Simulation summary

At the rev-vdW-DF2 level, the elementary step CH2N* → CH2* + N* on the Ni-terminated (100) surface of δ-Ni2Si (axes b < a < c) (remark: not checked against measurements) shows a reaction energy for separately adsorbed reactants and products of 0.54 eV. At the DFT-HSE06 level, hydrogen interstitial near the heterointerface of an amorphous Hf0.5Zr0.5O2 film on amorphous SiO2 (distance to interface 1 = 4.5 Å, in a-Hf0.5Zr0.5O2, CN(O) = 1 at q = +2, CN(Hf) = 1 and CN(Zr) = 1 at q = -2) (remark: one site in one model; its depth differs with its charge; this method missed its lab check) shows an ε(+1/-1) − E_VBM, a-Hf0.5Zr0.5O2 of 3.93 eV, an energy from the +1/-1 transition level up to the amorphous Hf0.5Zr0.5O2 CBM of 1.38 eV, an ε(+1/-1) − E_VBM, a-SiO2 of 4.64 eV and an energy from the +1/-1 transition level up to the amorphous SiO2 CBM of 2.84 eV. At the DFT-r2SCAN level, the (Si_Hf–O_i) defect complex in m-HfO2 (charge 0, at a 4-fold site of O, C1 symmetry, local vibrational mode: the 2nd highest of 2, mainly a stretch of O-Si) (remark: may lie within the host's longitudinal optical band) shows a fraction of the mode's kinetic energy on one O atom 1.68 Å from the defect Si atom of 0.60 and a KE(defect Si)/KE(mode) of 0.17. According to DFT (LDA), a 4-layer stack of BN in Ab Bc Ca Ab stacking (sites lettered from the bottom, anions in capitals, doped by two symmetric gates, carriers at 300 K, atoms held fixed, steps are vacuum above minus below, each extrapolated to the plane midway between the outermost atoms) (remark: the same calculation in r2SCAN+rVV10 missed its lab check) has a potential step ΔV at 3×10¹³ cm⁻² hole doping of 26.0 mV, a potential step ΔV at 1×10¹³ cm⁻² hole doping of 180.9 mV, a potential step ΔV at 0.3×10¹³ cm⁻² hole doping of 359.1 mV and a ΔV (undoped) of 446.0 mV. According to HSE06 on r²SCAN geometries, an O atom (bonded to 1 In and 2 Ga; 3.07 Å from the defect) (the higher in coupling of 2 such) at an O vacancy (charge 0; the missing O was bonded to 1 Ga and 2 Zn; nearest metals Ga at 1.4 Å, Zn at 1.8 Å, Ga at 2.9 Å, Zn at 3.1 Å and Ga at 3.8 Å) in low-density non-crystalline InGaZnO4 (mass density 5.53 g/cm³) (remark: such values missed their lab check; a learned potential made the glass) has a nuclear quadrupole coupling constant C_Q of ¹⁷O of 6.01 MHz. At the RPBE//rev-vdW-DF2 level, CH3CHNCH3 adsorbed on Sc/Si-terminated ScSi(010) (axes c < a < b) (remark: the same calculation in rev-vdW-DF2 missed its lab check on binding energies; the program warned about an electronic state) shows a harmonic free energy of adsorption at 10 Pa and 200 °C of 0.58 eV, a harmonic free energy of adsorption at 10 Pa and 300 °C of 0.85 eV and a harmonic free energy of adsorption at 10 Pa and 400 °C of 1.11 eV. According to DFT (LDA), wurtzite Al0.75Sc0.25N with Hf on 2.08% of the cation sites and C on 2.08% of the anion sites (stress-free, one quasi-random Al35Sc12HfCN47 cell) (remark: not checked against measurements) has a cell length a of 3.220 Å and a cell length c of 4.929 Å. According to transition-state theory on rev-vdW-DF2//r²SCAN+rVV10 (no better than guessing on published processes), the initial uptake of MoO2Cl2 after the inhibitor benzenethiol (100 Pa; a full layer wherever it stays) on bare Mo(110) versus amorphous Si3N4 with 4.3 NH2 and 4.3 NH per nm² (P_prec = 10 Pa) (remark: this method missed its lab check on sticking probabilities; first steps on ideal surfaces, not a film's selectivity; one patch of a glass that a learned potential made; the slab has a lower form; this approach missed its lab check on selectivity; uptake on Mo(110) may be too high) has an orders of magnitude by which uptake on Mo(110) is faster than on Si3N4 at 550 °C of 10.0. At the LAK + Landauer transport level, the C-doped Σ7 (321)[-111] symmetric tilt grain boundary of fcc Ir (interstitial segregant, 3.62 atoms/nm² of boundary) (remark: the same calculation in r2SCAN missed its lab check on pure metals' clean boundaries; the functionals differ widely on the added resistance; may not be converged) shows an added area-specific resistance vs. the undoped boundary of -0.107 fΩ m², a Sharvin-corrected specific resistance of 0.709 fΩ m², a mean reflection coefficient for electrons of 58.3 % and a G/A (Landauer) of 0.8226 ×10¹⁵ S/m². According to CCSD(T)//PBE0-D3(BJ), the gas-phase reaction HfCp2(NMe2)2 → HfCp2H(NMe2) + MeN=CH2 (remark: not checked against measurements) has an enthalpy of reaction at 298 K of 152.8 kJ/mol. According to DFT-r2SCAN, the C_i defect in β-Ga2O3 (net magnetization 1 μB (q = +3), 0 μB (q = +2), metastable geometry for q = +2) (remark: one charge is never the lowest (negative U); one vibration describes it poorly; from an extrapolated curve; such barriers missed their lab check, and real ones can be far lower) has a classical thermal barrier for electron capture from the 1D configuration-coordinate model, starting charge state +3 of 0.01 eV and an electron capture barrier from Marcus theory (initial charge state +3) of 0.01 eV. At the rev-vdW-DF2 level, Ti(CH3NCH2)(N(CH3)2)3 adsorbed on Si-terminated TiSi(210) (axes b < c < a) shows a maximum Ti-N bond length within the adsorbate of 2.19 Å and a maximum C-N bond length within the adsorbate of 1.48 Å. At the DFT-PBEsol level, wurtzite AlN with Zn on 2.08% of the cation sites and O on 2.08% of the anion sites (no applied stress, one SQS realization with cell contents Al47ZnN47O) (remark: the same calculation in r2SCAN+rVV10 missed its lab check) shows an electromechanical coupling coefficient k_t² of 7.5 %. At the DFT-HSE06 level, the Cu_Zr defect in monoclinic ZrO2 (charge -2, spin 1/2, about C1 symmetry, nucleus: Zr with 7 O at 1.99 to 2.29 Å, 3.75 Å from the atom with the most spin) (remark: hardly checked against measurements for such a metal; the isotropic part is numerically unsure by about 3 MHz; the isotropic part lacks core polarization) shows a ⁹¹Zr Fermi contact term A_iso of -4.24 MHz. At the r²SCAN + a Boltzmann size-effect model level, Ti2Rh intermetallic (I4/mmm, no. 139) (monocrystalline with (111) top facet, current flow in the plane of that facet and normal to [1-10], zero surface specularity) (remark: not checked against measurements; its bulk resistivity comes from a calculation that missed its lab check) shows a 295 K resistivity of a 5 nm-thick film of 35.8 μΩ-cm, a 295 K resistivity of a 10 nm-thick film of 26.2 μΩ-cm and a 295 K resistivity of a 20 nm-thick film of 20.8 μΩ-cm. According to DFT-PBEsol, the lanthanum indium germanide La2InGe2 (P4/mbm, no. 127) (r²SCAN geometry) has an average carrier speed at the Fermi level of 4.38 ×10⁵ m/s. At the ωB97M-V/SMD//B3LYP-D4 level, the second transition state in the aqueous cleavage of the Si-O bond of Si(OH)-O at a bridgehead of the cage Si(OSiH2O)3SiH (a cluster model of SiO2) by HF (3 further explicit waters, etchant at 1 mol/L, associative path; at this point: Si-O breaks and H transfer) shows a Wiberg bond order (WBO) of the silicon–oxygen bond to the leaving group of 0.40, an IAO partial charge of the central Si of 1.92 e and an IAO atomic charge on the departing O atom of -0.91 e. According to ωB97M-V/SMD//B3LYP-D4, the first transition state in the aqueous cleavage of the Si-N bond of Si(OSiH3)3-NHSiH3 (a cluster model of silicon oxynitride) by HF with H3O⁺ (3 further explicit waters, etchant at 1 mol/L, its parts already together, associative path; at this point: Si-F forms and 2 H transfers) has a Wiberg bond order (WBO) of the silicon–nitrogen bond to the leaving group of 0.53, an IAO partial charge of the central Si of 1.89 e, an IAO atomic charge on the departing N atom of -0.95 e and a Wiberg index of the developing Si···F bond of 0.15. According to ωB97X-D3(BJ), gaseous Si(O)MeF⁻ (doublet, anion of: fluoro(methyl)oxosilicon) has a zero-point energy EZP of 1.140 eV, a lowest harmonic vibrational frequency of 141 cm⁻¹ and a highest harmonic frequency ω_max of 3130 cm⁻¹. At the LAK on r²SCAN geometries level, heavily doped InP (F-43m) with 1.56% substitution of P by Se ([Se] = 3.1×10²⁰ cm⁻³) (periodically arranged neutral impurities, cell dimensions from r2SCAN+rVV10 for the undoped crystal, no spin-orbit interaction) (remark: not checked against measurements) shows an Ω_cell × rms electron–dopant matrix element Mkk′ for k and k′ 0.93 Å⁻¹ apart at 0.88 eV from the band edge of 100 eV Å³. At the ωB97M-V//ωB97X-D3(BJ) level, the gas-phase dissociation OAc⁻ → CO2⁻ + CH3 (parent molecule: the neutral radical of the acetato ligand) (remark: not checked against measurements) shows a 0 K dissociation energy of 3.14 eV. At the DD-RSH-CAM level, the Mg_Nb defect in trigonal NbLiO3 shows a r_min(Mg–O), charge state q = +2 of 1.86 Å, a Mg dopant offset from the lattice site at q = +2 of 0.80 Å, a r_min(Mg–O), charge state q = +1 of 1.90 Å, a Mg dopant offset from the lattice site at q = +1 of 0.60 Å, a r_min(Mg–O), charge state q = 0 of 1.91 Å and a Mg dopant offset from the lattice site at q = 0 of 0.53 Å. According to DFT-PBEsol, interstitial He at the 1/2⟨111⟩ screw dislocation in Mo (Im-3m, no. 229) (dislocation with b = 1/2⟨111⟩ lying along ⟨111⟩, defect–image distance 8.1 Å along the line) (remark: the same calculation in r2SCAN missed its lab check in other metals) has a dislocation binding energy Eb (Eb > 0 means attraction) of 1.16 eV. At the ωB97M-V//ωB97X-D3(BJ) level, an intermediate of the gas-phase oxidative addition RhCp + Si2H6 → Rh(SiH3)2Cp (triplet, both the breaking and the forming bonds present) (remark: not checked against measurements) shows an enthalpy relative to the separated reactants at 298 K of -121.2 kJ/mol. According to PBEsol + Boltzmann transport with electron-phonon scattering, Li2AgAl intermetallic (F-43m, no. 216) (remark: the same calculation in r2SCAN missed its lab check on Hall coefficients for a constant mean free path) has an ordinary RH (295 K, B → 0) of 0.894 ×10⁻¹⁰ m³/C and a Hall mobility limited by electron-phonon scattering at T = 295 K of 14 cm2/V·s. According to scalar-relativistic CCSD(T), a free pair of neutral potassium and selenium atoms (lowest electronic state found, head-on collision, vs. center-of-mass energy) (remark: not checked against measurements) has a closest-approach distance at 1000 eV of 0.532 Å. According to r²SCAN+SOC + Boltzmann transport, tetragonal WSi2 (I4/mmm, no. 139) (remark: the same calculation in r2SCAN missed its lab check) has an electron-phonon resistivity at 373 K along [100] of 17.4 μΩ-cm, a phonon-limited electrical resistivity along c at 373 K of 11.6 μΩ-cm and a phonon-limited electrical resistivity at 373 K, averaged over directions of 14.9 μΩ-cm. At the RPBE//rev-vdW-DF2 level, the (111) surface of ZrSi2 (Cmcm) (outer planes as cut: Si/Si2/Si/Zr at depths of 0.0/0.8/1.6/1.7 Å, axes: 3.7 × 14.8 × 3.7 Å) (remark: not checked against measurements) shows a surface energy (at mid-range chemical potentials) of 1.75 J/m^2. At the PBEsol + defect scattering theory level, Bi on Ta's site in Ta (Im-3m) shows a residual resistivity increase per at.% of defects, dilute limit of 7.05 μΩ cm per at.%. According to ωB97M-V//PBE0-D3(BJ), gaseous ReCl2 has an energy of the quartet relative to the sextet of 56.0 kJ/mol. At the r²SCAN+rVV10 level, the reaction PhSH → SPh* + H* (by S-H scission, opening one of the surface's Si-O bonds; PhSH = benzenethiol) on methyl-terminated amorphous SiO2 with residual OH (2.8 Si-CH3 and 1.4 OH per nm²), a model of SiOCH (in-plane cell area 1.45 nm²) (remark: one patch of a glass that a learned potential made; the slab may have a lower form) shows a length of the new H-O bond in the product of 0.96 Å and a length of the new S-Si bond in the product of 2.14 Å. At the r²SCAN ΔSCF level, the (O_i–O_i) defect complex in bixbyite Y2O3 (charge -2, atom: O with 1 O at 1.49 Å and 3 Y at 2.21 to 2.40 Å, part of the defect) (remark: such values missed their lab check) shows a ΔEB(O 1s) relative to the perfect crystal of 2.14 eV, an O 1s BE shift due to initial-state effects, relative to the perfect lattice of 1.91 eV and a core-hole screening component of the oxygen 1s XPS chemical shift vs. the defect-free crystal of 0.23 eV.